Simulation summary

crystal  theory  remark  result
Si₀.₃₈Se₀.₆₂ glass  DFT-r2SCAN  a learned potential made the glass  dielectric constant κ (static) 6.02
Si₀.₆₈Mg₀.₂₆P₀.₀₆O₁.₇₇ glass  DFT-r2SCAN  a learned potential made the glass  dielectric constant κ (static) 5.36
Ge₀.₃₂Pb₀.₃₁Te₀.₃₇O₁.₆₉ glass  r2SCAN with HSE06's shift  a learned potential made the glass  calculated Tauc gap 3.83 eV; refractive index at a wavelength of 633 nm 2.086
amorphous Nb53Al47 oxide  DFT-r2SCAN  a learned potential made the glass  dielectric constant κ (static) 15.3